Task: estimate the r²SCAN+rVV10 result for calcium plutonium nitride (Ca2PuN2) (R-3m).
Answer: net magnetic moment μ 0.00 μB per atom